First-principles data

Crystal	Space group	Theory	Net magnetic moment [μB/atom]
La4As3	R-3m	GGA-PBE	0.00
RuVO5	P4/n	r2SCAN+U	0.00
strontium zinc oxysulfide	P6$_3$mc, #186	GGA-PBE	0.00
MgRuSi	Pnma, #62	r²SCAN	0.00
GaAlP$_2$	P6$_3$mc, #186	r2SCANh	0.00
URuSb$_2$	P4/nmm, #129	r²SCAN	0.00
CsLi$_2$In$_2$Sn$_2$	R$\bar{3}$m, #166	r²SCAN	0.00
Tl$_3$NbO$_4$	Imm2, #44	r2SCAN+rVV10	0.00
EuW$_2$Si$_2$C	P4/mmm, #123	r²SCAN	1.10
Na$_3$VCl$_6$	P$\bar{3}$1c, #163	GGA-PBE	0.00
NiFeOF3	P21	r2SCAN+rVV10	0.00
cesium lead fluoride	P6$_3$/mmc, #194	HSE	0.00